Computed values

Q: What does DFT (r2SCAN) give for tantalum at the (11-22)[1-100] symmetric tilt grain boundary in hcp ruthenium (one solute per 0.95 nm² of boundary area) (remark: only its sign was checked against measurements; the host has moments that may be an artifact)?
A: The Rice-Wang strengthening energy per solute atom (positive = strengthening, negative = embrittling), solute left at its as-cleaved site is 0.20 eV and the change in work of separation per area, solute retained at the site exposed by cleavage is 0.03 J/m^2.